r2SCAN meta-GGA run on TiV5 (C2/m), (110) surface, 14.5 Å film finished: specific surface energy = 2.6 J m⁻²